Computed values

PET-OMAD-S (machine-learned potential) run on Sr2Hg4In2BiSb in Cm finished: Hill shear modulus = 14.89 GPa, Young's modulus E in the Hill approximation = 39.91 GPa, maximum phonon frequency at Γ (simulation cell) = 139.5 1/cm, mixing energy relative to SrHg2InBi and SrHg2InSb in the C2/m structure = 0.760 meV/atom, polycrystalline Poisson's ratio ν (Hill average) = 0.340, polycrystalline P-wave velocity = 2.585 km s⁻¹
MACE-MPA-0 (machine-learned potential) run on Y3LuN2Bi2 in Imma finished: Hill shear modulus = 31.85 GPa, Young's modulus E in the Hill approximation = 83.27 GPa, maximum phonon frequency at Γ (simulation cell) = 504.9 1/cm, mixing energy relative to Y2NBi and Lu2NBi in the P4/nmm structure = 18.29 meV/atom, polycrystalline Poisson's ratio ν (Hill average) = 0.307, polycrystalline P-wave velocity = 3.784 km s⁻¹